Simulation summary

With MACE-MPA-0 (machine-learned potential), we obtain for V2MoIr (P4/mmm) a volume of 14 Å^3/atom.

With hybrid DFT (HSE06), we obtain for ordered NiAl0.75In1.25 (P-43m) a volume of 18 Å^3/atom.